Computed values

Br3Cl4Rb8 (space group C2/m) by r²SCAN+rVV10 => electrons per atom (filled shells, Rb 4p) 6.0, band centre from the valence band top (filled shells, Rb 4p) -12.96 eV, electrons per atom (filled shells, Br 4p) 5.8, band centre from the valence band top (filled shells, Br 4p) -4.70 eV, electrons per atom (filled shells, Cl 3p) 5.8, band centre from the valence band top (filled shells, Cl 3p) -4.97 eV
AuCuTe2 (space group C2/m) by r²SCAN+rVV10 => quadrupole coupling size (Au) 452 MHz, highest NQR line (Au) 226 MHz
FeIrNiTi (space group Pmmm) by r²SCAN with spin–orbit coupling => magnetic anisotropy constant 0.30 MJ/m³, magnetic anisotropy energy 0.098 meV per magnetic atom
LiPuNS (space group R-3m) by r²SCAN => electrons per atom (filled shells, Pu 6d) 1.7, band centre from the valence band top (filled shells, Pu 6d) -3.19 eV, electrons per atom (filled shells, Pu 5f) 4.9, band centre from the valence band top (filled shells, Pu 5f) -1.35 eV, electrons per atom (filled shells, N 2p) 3.7, band centre from the valence band top (filled shells, N 2p) -2.72 eV
AuGa2/InAlP2(110) metal-semiconductor junction by r²SCAN => interface energy 0.57 J/m²
Au2Ba6Ni (space group Pnnm), 197Au Mössbauer spectroscopy by r²SCAN => quadrupole splitting (Au) 0.46 mm/s, field gradient Vzz (Au) 3.82 ×10²¹ V/m², field gradient's asymmetry (Au) 0.96
Ag3Te4V (space group P-43m) by r²SCAN (remark: signs depend on the cell's orientation) => second-harmonic coefficient (d14) -1.47 pm/V
monoclinic Cu6Sn5, neutral tin vacancy defect (VSn), lattice site 4e, (x, y, z) = (0, 0.8, 0.25), at the Sn-rich chemical potential by r²SCAN => unrelaxed formation energy 1.20 eV
CaCuP4O12 (space group C2/c), at 300 K by r²SCAN => lattice thermal conductivity (b) 2.1 W/(m K)
vertical W0.25Mo0.75Se2/BiITe heterostructure of monolayers by r²SCAN+rVV10 with HSE06 band edges (remark: this method failed a lab check: barrier for holes) => hole barrier from the lower sheet into the upper -0.180 eV
LaMnN3 (space group P-1) by r²SCAN with spin–orbit coupling => orbital moments (spins along [0.97 −0.07 1], Mn) -0.003 μB, orbital moments (spins along [1 −0.97 −0.17], Mn) -0.001 μB
Al2Ca2O5 (space group Fmmm), calcium on the aluminum site (CaAl), Wyckoff position 8g (0.32, 0, 0), chemical potential limit giving the lowest defect formation energy by r²SCAN with HSE06 band edges (remark: further charges may be stable) => formation energy with Fermi level in mid gap 0.58 eV
Ca3Hg2 (space group P4/mbm) by r²SCAN => field gradient Vzz (Hg) -6.93 ×10²¹ V/m², field gradient's asymmetry (Hg) 0.25, quadrupole coupling size (Hg) 64.8 MHz, highest NQR line (Hg) 32.7 MHz
Cl6ErSnTl (space group P312) by HSE (remark: 4f levels left out) => calculated band gap with spin-orbit coupling 4.27 eV, calculated least direct gap with spin-orbit coupling 4.38 eV
O9Sc2Se3 (space group P63/m), calculated at 300 K by r²SCAN => frequency below which heat is carried (90%) 166 cm-1
ScAg2Au (space group Pmmn), 197Au Mössbauer spectrum by r²SCAN => quadrupole splitting (Au) -1.49 mm/s, field gradient Vzz (Au) -13.9 ×10²¹ V/m², field gradient's asymmetry (Au) 0.28